DFT results

When CsPr3Ru6Ir2Si6As2 (space group No. 115) is calculated with r²SCAN, the formation energy is -0.89 eV/atom.
We ran r²SCAN on Na8Al6HSi6O26Br (space group No. 1) and found that its formation energy is -2.77 eV/atom.
We ran r2SCAN+rVV10 on W10Mo5Tc3PbSb (space group Amm2) and found that its formation energy is 0.03 eV/atom.
We ran r²SCAN on MgCdZn2S4 (space group I-42m) and found that its formation energy is -1.09 eV/atom.
When KMo6Se2S10 (space group No. 2) is calculated with revTPSS, the formation energy is -0.82 eV/atom.
We ran r2SCAN+rVV10 on Ta49As6Se17 (space group P1) and found that its formation energy is -0.47 eV/atom.
When Hf3Te2O12 (space group Ia-3d) is calculated with r²SCAN, the formation energy is -2.32 eV/atom.
When ZrAl4C4 (space group No. 164) is calculated with HSEsol, the formation energy is -0.37 eV/atom.